Calculated properties

Q: What does DFT-HSE06 give for near-interface H interstitial in the o-Hf0.5Zr0.5O2(100)/a-SiO2 stack (depth 2.3 Å in o-Hf0.5Zr0.5O2 (from interface 1), 1 O neighbours at q = +1, 1 Si neighbours at q = -1) (remark: one site in one model; a metastable level; the H stays a proton, with its electrons on the stack's own atoms; its depth differs with its charge; this method missed its lab check; includes rebonding)?
A: The vertical level above valence band of orthorhombic Hf0.5Zr0.5O2 (charge 0 to +1) is 3.62 eV, the relaxation energy after the vertical transition (charge 0 to +1) is 1.62 eV and the mass-weighted displacement ΔQ between the charge states (+1/0) is 8.2 amu^½ Å.